Q: What does DD-PBE0 on HSE06 geometries give for Hg on C's site in C (Fd-3m) (charge +1, spin 3/2, about Td symmetry, nucleus: C with 4 C at 1.54 to 1.56 Å, 2.56 Å from the atom with the most spin, mean of 12 alike)?
A: The ¹³C isotropic hyperfine parameter a_iso is 3.17 MHz, the dipolar ¹³C hyperfine coupling constant T (A∥ = a_iso + 2T) is -0.39 MHz and the local spin population from Voronoi analysis is 0.015 electrons.